First-principles data

When the point defect V_{O} (q = 0) (site 2 of 4) in MgZn3O4 (P3m1, #156) (relative to the pure elements, supercell of 32 atoms) is calculated with PBE+D3(BJ) (remark: doubtful: it includes the strain energy of another functional's geometry), the formation energy is 4.30 eV.
When the point defect P_{Ga} (q = 0) in GaBP2 (R3m, #160) (relative to the pure elements, supercell of 28 atoms) is calculated with SevenNet-l3i5 (machine-learned potential), the formation energy is -0.20 eV.
When the point defect O_{i} (q = 0) in Si3C (P3m1, #156) (36-atom cell, Si-rich growth conditions) is calculated with PBEsol+D3(BJ) (remark: doubtful: it includes the strain energy of another functional's geometry), the formation energy is -2.89 eV.
When a neutral Ge vacancy (6-fold site) in SnGeSiN4 (Cm) (28-atom cell, from the pure elements) is calculated with PBE (remark: doubtful), the formation energy is 5.81 eV.
When the point defect B_{i} (q = 0) in TaNbC (P3m1, #156) (relative to the pure elements, supercell of 27 atoms) is calculated with LAK (remark: doubtful: it includes the strain energy of another functional's geometry), the formation energy is 0.28 eV.
When the point defect V_{Sn} (q = 0) in A15 Nb3Sn (32-atom cell, Sn-rich growth conditions) is calculated with PBEsol, the formation energy is 4.71 eV.
We ran SevenNet-0 (machine-learned potential) on the point defect B_{i} (q = 0) in ZrTiN2 (R-3m, #166) (relative to the pure elements, supercell of 28 atoms) and found that its formation energy is 2.41 eV.
When the point defect V_{Si} (q = 0) in Ni6GeSi (P4/mmm, #123) (relative to the pure elements, supercell of 32 atoms) is calculated with PBE, the formation energy is 3.63 eV.
We ran r²SCAN+D4 on the point defect H_{i} (q = 0) in Al2PAs (P3m1, #156) (relative to the pure elements, supercell of 48 atoms) (remark: doubtful: it includes the strain energy of another functional's geometry) and found that its formation energy is 2.21 eV.
We ran MS2 on the point defect O_{i} (q = 0) in SrGa2 (P6/mmm, #191) (24-atom cell, Sr-rich growth conditions) (remark: doubtful: it includes the strain energy of another functional's geometry) and found that its formation energy is -3.23 eV.
When the point defect V_{Ge} (q = 0) in LaCu2Ge2 (I4/mmm, #139) (relative to the pure elements, supercell of 25 atoms) is calculated with r2SCAN, the formation energy is 2.31 eV.
When the point defect V_{Ti} (q = 0) in TiHfCN (P4/mmm, #123) (relative to the pure elements, supercell of 32 atoms) is calculated with SCAN (remark: doubtful: it includes the strain energy of another functional's geometry), the formation energy is 4.31 eV.
We ran SevenNet-0+D3(BJ) (machine-learned potential) on the point defect V_{Ca} (q = 0) (site 1 of 3) in rhombohedral Ca3SiO5 (R3m, #160) (relative to the pure elements, supercell of 27 atoms) and found that its formation energy is 7.91 eV.
When the point defect V_{S} (q = 0) (4-fold site) in Mo2SBr2 (Cmcm, #63) (relative to the pure elements, supercell of 30 atoms) is calculated with r²SCAN+D3(BJ)-ATM, the formation energy is 3.39 eV.
When the point defect V_{In} (q = 0) in InAlN2 (P3m1, #156) (relative to the pure elements, supercell of 36 atoms) is calculated with MACE-MPA-0 (machine-learned potential), the formation energy is 4.93 eV.
When a neutral Sb interstitial in Ga3AlAs3Sb (Pm) (32-atom cell, from the pure elements) is calculated with LDA (remark: doubtful: it includes the strain energy of another functional's geometry), the formation energy is 2.81 eV.
We ran PET-OMat-S+D3(BJ) (machine-learned potential) on the point defect V_{N} (q = 0) in w-InN (36-atom cell, In-rich growth conditions) and found that its formation energy is 1.16 eV.
We ran PBE+D3(BJ) on the point defect V_{Br} (q = 0) (site 2 of 3) in Ta2Br5Cl3 (Cm, #8) (relative to the pure elements, supercell of 30 atoms) and found that its formation energy is 2.35 eV.
We ran PBEsol on the point defect V_{Sc} (q = 0) in ScAl3O6 (P-3m1, #164) (relative to the pure elements, supercell of 40 atoms) and found that its formation energy is 13.58 eV.
We ran LDA on the point defect V_{Ca} (q = 0) (next to 3 O and 3 S) in Ca6O4SeS (P-3m1, #164) (relative to the pure elements, supercell of 36 atoms) (remark: doubtful: it includes the strain energy of another functional's geometry) and found that its formation energy is 5.71 eV.
We ran LDA on the point defect Si_{Ir} (q = 0) in IrCo3GeSi3 (R3, #146) (relative to the pure elements, supercell of 32 atoms) (remark: doubtful: it includes the strain energy of another functional's geometry) and found that its formation energy is 3.04 eV.
When a neutral Li vacancy in ilmenite-type LiAsO3 (R-3) (40-atom cell, from the pure elements) is calculated with PBEsol (remark: doubtful: it includes the strain energy of another functional's geometry), the formation energy is 5.66 eV.
We ran MACE-MPA-0 (machine-learned potential) on the point defect V_{Ta} (q = 0) in TaNbO5 (Cm, #8) (relative to the pure elements, supercell of 28 atoms) and found that its formation energy is 13.05 eV.
We ran r2SCAN on the point defect V_{P} (q = 0) (next to 3 Os and 6 Ti) in TiOsP (P31m, #157) (relative to the pure elements, supercell of 27 atoms) and found that its formation energy is 3.63 eV.